monoclinic HfO$_{2}$(001) fluorinated with 7.6 bridging F per nm², then with O replaced by 2 F at a density of 0.9 per nm², recoil ejection of HfF from the surface, outward-normal kick to the whole HfF group, 3 Hf-O and 3 Hf-F bonds to the surface, Hf 1.70 Å below the highest atom, 1.06 nm² cell, 0 K / HSE06 on r²SCAN geometries (remark: not checked against measurements) / frozen-atom removal energy (to take neutral HfF far away with every atom frozen) 21.03 eV
α-cristobalite SiO$_{2}$ cut along the (101) plane and hydroxylated to 4.9 Q³ Si–OH groups per nm², etch step (*CH2)(*O)2SiF + CH3F(g) → (*CH2)(*O)SiF2 + *OCH3 (CH3F breaking the Si-O back bond; CH2 in place of one of the site's O neighbours), 1.63 nm² surface cell / r²SCAN+rVV10 (remark: charges from the smooth valence density) / total Bader charge of the atoms that came from the gas (at the transition state) -0.15 e / total Bader charge of the atoms that came from the gas (with the products adsorbed) -0.28 e